DFT results

We ran PBE0-D3(BJ)/SMD//B3LYP-D4 on the HF$_2$⁻-induced splitting of the Si–N bond of the water-solvated silicon nitride cluster Si(NH$_2$)$_2$F-NHSiH$_3$ (with 2 extra explicit water molecules and 1 M etchant, via an associative route) (remark: this method missed its lab check; in ωB97M-V/SMD it lies below a neighboring minimum, so is no barrier from that side) and found that its ΔG(TS4) vs. separated reactants (H transfer, 25 °C) is 12.0 kJ/mol. We ran r2SCAN with semicore states on an O atom (bonded to 3 Ga at 1.85 to 1.94 Å) (the lower in coupling of 2 such) in Ga$_2$O$_3$ with an amorphous structure (quenched sample no. 1, free of defects) (remark: such values missed their lab check; a learned potential made the glass; the sign means little, as η is near 1) and found that its ¹⁷O C_Q is 4.20 MHz. When the reaction O-[C3H9Si]* + MoO2Cl2 → O-MoOCl2(O[C3H9Si])* at a full inhibitor layer of (dimethylamino)trimethylsilane (bound by SiMe3(NMe2) + H* → SiC3H9* + C2H7N; 3.9 per nm²), less one molecule per cell, on amorphous Ta$_2$O$_5$ with 4.7×10¹⁴ OH/cm² (1.27 nm² supercell, gas pressure 10 Pa) is calculated with transition-state theory on r2SCAN+rVV10 (remark: not checked against measurements; one patch of a glass that a learned potential made; the product can fall back, so it assumes a further step that takes 1 s; the slab has a lower form; with estimated vibrations), the base-10 logarithm of the per-site net rate in s⁻¹ at 250 °C, assuming no competing reactions is -12.2, the base-10 logarithm of the per-site net rate in s⁻¹ at 400 °C, assuming no competing reactions is -10.2 and the base-10 logarithm of the per-site net rate in s⁻¹ at 550 °C, assuming no competing reactions is -10.7. We ran DFT (r2SCAN) on an O atom (bonded to 3 In and 1 Ga; 2.56 Å from the defect) at an O vacancy holding one H (charge +1; as H on metal; the missing O was bonded to 3 In and 1 Ga; nearest metals Ga at 1.9 Å, In at 2.2 Å, In at 2.4 Å, In at 2.5 Å and Ga at 3.4 Å) in amorphous indium gallium zinc oxide with an atomic ratio of In:Ga:Zn = 2:1:2 (remark: not checked against measurements; a learned potential made the glass; without the cell's charged background, about 0.2 eV higher per unit of positive charge; with the core hole its sign may differ) and found that its initial-state oxygen 1s core-electron binding energy minus its mean value in the film without defects is 0.19 eV and its change in the atom's initial-state O 1s binding energy on introducing the defect is 0.20 eV. We ran DFT (r2SCAN) on an O atom (bonded to 2 In and 1 Ga at 1.86 to 2.10 Å) in amorphous In-Ga mixed oxide with a molar In-to-Ga ratio of 2:1 (quenched sample no. 1, free of defects) (remark: such values missed their lab check; a learned potential made the glass) and found that its ¹⁷O C_Q is 5.54 MHz and its asymmetry parameter η of the electric field gradient tensor is 0.38. When Mg incorporated on the Ge sublattice (Mg$_{Ge}$) in zinc-blende GeSi (ordered host lattice, charge-neutral defect, N↑ − N↓ = 2) is calculated with DFT (r2SCAN) (remark: rough, as its electronic state depends on the k-points; sensitive to a small gap between the defect's levels), the smallest eigenvalue of the on-site force-constant matrix of Mg is 5.7 eV/Å², the intermediate principal value of the onsite force-constant tensor Φ$_{ii}$ of the magnesium atom is 5.7 eV/Å² and the on-site IFC of Mg (stiffest axis) is 8.5 eV/Å². We ran hybrid DFT (HSE06) on Sb incorporated on the Si sublattice (Sb$_{Si}$) in beta-Si$_3$N$_4$ (charge 0, spin 1/2, about Cs symmetry, nucleus: Sb with 4 N at 1.99 to 2.03 Å, part of the defect and with the most spin) (remark: this charge is never the stable one) and found that its f-orbital spin population in the atom's PAW sphere is 0.023 electrons. When the reaction NH* → H* + N* on Mo/N-terminated β-Mo2N(001) is calculated with r2SCAN+rVV10//rev-vdW-DF2 (remark: the same calculation in rev-vdW-DF2 missed its lab check), the forward barrier E$_a$,fwd, referenced to the adsorbed reactant is 1.09 eV. When wurtzite AlN with Be on 8.33% of the cation sites and O on 8.33% of the anion sites (stress-free, one quasi-random Al44Be4N44O4 cell, single domain) is calculated with DFT-PBEsol (remark: not checked against measurements), the elastic stiffness constant C$_{11}$ is 335 GPa, the elastic stiffness constant C$_{12}$ is 112 GPa, the elastic stiffness constant C$_{13}$ is 95 GPa, the elastic stiffness constant C$_{33}$ is 342 GPa and the elastic stiffness constant C$_{44}$ is 106 GPa. When the gas-phase reaction GeCl4 + NH3 → GeCl3(NH2) + HCl is calculated with transition-state theory on ωB97M-V//PBE0-D3(BJ) (remark: not checked against measurements; the barrier from the reactants' complex may be much higher), the base-10 logarithm of the per-molecule reaction rate in s⁻¹ at 200 °C and p(co-reactant) = 100 Pa is -5.0, the base-10 logarithm of the per-molecule reaction rate in s⁻¹ at 300 °C and p(co-reactant) = 100 Pa is -3.6 and the base-10 logarithm of the per-molecule reaction rate in s⁻¹ at 400 °C and p(co-reactant) = 100 Pa is -2.7. We ran RPBE on a vacancy–As defect pair (V$_{Si}$–As$_{Si}$) in MnP-type NiSi (ground-state configuration along the migration path) (remark: not checked against measurements) and found that its lowest eigenvalue of the elastic dipole tensor (positive for lattice expansion) is -4.4 eV, its middle principal value of the elastic dipole tensor P$_{ij}$ (positive = expands the crystal) is -2.0 eV and its largest principal value of the elastic dipole tensor (positive for lattice expansion) is 2.5 eV. When the gas-phase reaction Ru(iPr-fmd)2 → Ru(iPr-fmd) + iPr-fmd (iPr-fmd: N,N'-diisopropylformamidinato) is calculated with a collision-limit estimate on ωB97M-V//PBE0-D3(BJ) (remark: not checked against measurements; a ground state's spin is unsure), the log10 of the upper-bound first-order rate constant (s⁻¹) in the high-pressure limit at 200 °C is -24.8, the log10 of the upper-bound first-order rate constant (s⁻¹) in the high-pressure limit at 300 °C is -16.6 and the log10 of the upper-bound first-order rate constant (s⁻¹) in the high-pressure limit at 400 °C is -10.9. When K$_2$Ni$_{12}$As$_7$ in P$\bar{6}$ (r²SCAN geometry) is calculated with PBEsol + Boltzmann transport with a constant relaxation time (remark: the same calculation in r2SCAN missed its lab check on Hall coefficients for a constant mean free path; the mean Hall coefficient's sign depends on the scattering that is assumed; so anisotropic that a polycrystal's value can lie far from the mean), the ordinary Hall coefficient R$_0$ at 295 K in a weak field parallel to a (negative for electron-like carriers) is -2.94 ×10⁻¹⁰ m³/C, the initial slope dρ_H/dB of the ordinary Hall resistivity at 295 K for B ∥ c (negative if electron-like) is 4.47 ×10⁻¹⁰ m³/C and the 295 K ordinary Hall coeff. (low field, avg. over directions, − for electrons, + for holes) is -0.474 ×10⁻¹⁰ m³/C. When an O atom (bonded to 2 In and 1 Ga; 3.48 Å from the defect) at interstitial H (charge -1; as a hydroxyl; nearest metals Zn at 2.6 Å, Zn at 2.7 Å, In at 2.7 Å, In at 2.9 Å and Zn at 3.4 Å) in InGaZnO$_4$ with an amorphous structure is calculated with DFT (r2SCAN) (remark: not checked against measurements; a learned potential made the glass; it may ionize in a larger cell; metals trap two of the electrons, and in HSE06 such forms are almost never as stable as charge +1; without the cell's charged background, about 0.2 eV higher per unit of positive charge; with the core hole its sign may differ), the initial-state oxygen 1s core-electron binding energy minus its mean value in the film without defects is -0.65 eV and the change in the atom's initial-state O 1s binding energy on introducing the defect is 0.15 eV. We ran r2SCAN-D4//ωB97X-D3(BJ) on the gas-phase ion-pair formation e⁻ + SiMe2(OMe) → SiMe(OMe)⁺ + CH3⁻ + e⁻ (remark: not checked against measurements) and found that its thermochemical onset at 0 K is 10.08 eV. When the W/TaN/W sandwich with bcc (110) metal and a 7-plane, N-terminated B1 TaN(111) interlayer (stack listed bottom to top, 6:5:6 surface unit cells, maximum strain 1.3%, twist between close-packed rows of successive crystals 19° then 19°) is calculated with DFT (r2SCAN) (remark: an idealized interface; a lower structure may exist), the interlayer distance from the underlying W to the TaN is 1.68 angstrom, the d$_{min}$(W-N) between the bottom W and the TaN is 2.02 angstrom and the d$_{min}$(W-Ta) between the bottom W and the TaN is 2.80 angstrom. When the bcc W(110)/H/bcc W(110) junction with 3.5 H atoms per nm² (bottom-up layer sequence, 0° between close-packed rows) is calculated with DFT (r2SCAN) (remark: an idealized interface), the average QTAIM (Bader) charge of the interlayer H atoms is -0.59 e and the minimum H–W separation is 1.84 angstrom. When nitrogen vacancy near the Si$_4$O$_5$N$_2$/Si(001) interface (4.1 Å into the a-Si$_4$O$_5$N$_2$ layer from interface 1, bonded to 3 Si, E$_F$ at E$_V$(Si), reference: N$_2$ molecules) is calculated with DFT (r2SCAN) (remark: one site in one model; the defect moves or rebonds away from this site; includes a wider rearrangement of the stack; not checked against measurements), the defect formation energy in charge state +1 is 4.25 eV. We ran DFT (r2SCAN) on the (10-15)[1-210] symmetric tilt grain boundary in hcp Re (remark: not checked against measurements; may depend on the cell's size) and found that its work of separation is 5.20 J/m2. When a Ga atom (neighbours O at 1.89, 1.91, 1.92, 1.94 and 2.20 Å; nearest metal Ga at 3.00 Å; 2.07 Å from the defect) at an O vacancy (charge +2; the missing O was bonded to 1 In and 2 Ga; nearest metals Ga at 2.1 Å, Ga at 2.3 Å, Ga at 2.5 Å, In at 2.9 Å and Ga at 2.9 Å) in amorphous indium gallium zinc oxide with an atomic ratio of In:Ga:Zn = 1:4:1 is calculated with DFT (r2SCAN) (remark: such values missed their lab check; a learned potential made the glass), the nuclear quadrupole coupling constant C_Q of ⁷¹Ga is 18.5 MHz and the asymmetry parameter η of the electric field gradient tensor is 0.80. When CH$_3$C(CH)CH$_2$(a) → CH$_3$C(CH)CH(a) + H(a) on NiAl(110)-Al/Ni is calculated with harmonic transition-state theory on optB88-vdW//rev-vdW-DF2 (remark: the same calculation in rev-vdW-DF2 missed its lab check on barriers), the log10(k$_1$/s⁻¹), forward step, T = 200 °C is 7.5, the log10(k$_1$/s⁻¹), forward step, T = 300 °C is 8.5, the log10(k$_1$/s⁻¹), forward step, T = 400 °C is 9.3 and the lg(k$_{rev}$/s⁻¹) at 300 °C, site-normalised, unit coverages is 7.9. When a N–B defect pair (N$_{i}$–B$_{Ga}$) in GaN (charge +2, spin 1/2, about Cs symmetry, nucleus: N with 1 N at 1.39 Å and 2 Ga at 2.00 to 2.01 Å, 1.39 Å from the atom with the most spin, mean of 2 alike) is calculated with PBEsol on HSE06 geometries, the ¹⁴N isotropic hyperfine coupling constant is 1.73 MHz, the axial part b of the ¹⁴N hyperfine interaction (A∥ = a$_{iso}$ + 2b) is 6.61 MHz, the quadrupolar coupling constant C$_Q$ for nitrogen-14 is 4.13 MHz and the atomic spin population (Voronoi partitioning) is 0.125 electrons. When the reaction Si-C + H2 → Si-H + H-C of one molecule with one Si-C bond in hydrogenated amorphous silicon carbide (SiC:H) with 42% H (modelled as Si40C44H60) (at one 1.88 Å bond picked as typical, with the attacked Si bonded to 1 H and 3 C, and the leaving C to 2 H and 2 Si at angles of 108°, 111° and 112° to the bond, in the product) is calculated with r2SCAN+rVV10 (remark: the glass is a bond-switching model), the Si···C separation of the attacked centre and the leaving atom is 3.48 angstrom, the distance of the molecule's attacking hydrogen atom from the attacked silicon atom is 1.48 angstrom, the distance d(H–H) between the molecule's attacking atom and the atom being transferred is 2.08 angstrom and the C···H distance (leaving atom to transferred atom) is 1.09 angstrom. When the reaction Mo((CH3)3CN)2* → Mo(CH3C(CH2)(CH3)N)((CH3)3CN)* + H* on Si-terminated tetragonal MoSi2(112) is calculated with optB88-vdW//rev-vdW-DF2 (remark: this method puts whole depositions too far uphill), the energy of reaction with all species adsorbed separately is -0.54 eV.